Crystal & System & Method & Remark & Segregation energy from the sixth atomic layer to the fourth atomic layer (negative if favourable) [eV] \\
\hline
AlN(0001)-2x2 (clean, with Al adatoms) & neutral P atom on N's site, 1.00 nm² cell & rev-vdW-DF2//r2SCAN+rVV10 & r2SCAN+rVV10 missed its lab check; includes a rearrangement of the surface & -0.57 \\